DFT results

formula & symmetry & functional & Debye temperature (elastic) [K] \\
\hline
Mg$_{4}$Al & Immm, no. 71 & DFT (r2SCAN) & 451.9 \\
CsSeO4 & P-1 & hybrid DFT (HSE06) & 150.4 \\
Co$_{4}$AsP$_{3}$SeS$_{3}$ & R3, no. 146 & PET-OMat-S (machine-learned potential) & 571.5 \\
BeCdSn2P4 & I-4 & DFT (r2SCAN) & 357.2 \\